DFT results

| compound | symmetry | system | functional | remark | result |
|---|---|---|---|---|---|
| AgSr2LaSe4 | P2/m, No. 10 | with the lattice vectors of NaSr2LaSe4 | r²SCAN+SOC | - | calculated energy band gap 1.46 eV |
| Z-phase TaCrN | - | - | PBEsol+DMFT | - | largest long-lived d-shell local moment in the paramagnetic state 0.116 Bohr magnetons; max. instantaneous d moment 1.872 Bohr magnetons; quasiparticle mass enhancement factor m*/m_b 1.198 |
| K3ScCl6 | R-3, No. 148 | - | r²SCAN | - | average volume per atom 30.4 Å³/atom |
| manganese(III) fluoride | Pm-3m, No. 221 | - | r²SCAN | - | lowest zone-center optical phonon frequency (negative if imaginary) 195.8 cm⁻¹ |
| GaAl2N2As | P21 | - | GGA-PBEsol | - | formation energy from the elements -0.77 eV per atom |
| MgLiCuZn | F-43m | - | PET-MAD-S 1.6 (machine-learned potential) | without LO-TO splitting | highest phonon wavenumber at q = 0 (without LO–TO splitting) 361 cm⁻¹ |
| Al2B3N5 | R3m, No. 160 | at 5 gigapascals | GW (G₀W₀@PBEsol) | - | calculated energy band gap 3.96 eV |
| Pt3S | Cmcm, No. 63 | - | r²SCAN | without LO-TO splitting | highest phonon wavenumber at q = 0 (without LO–TO splitting) 376 cm⁻¹ |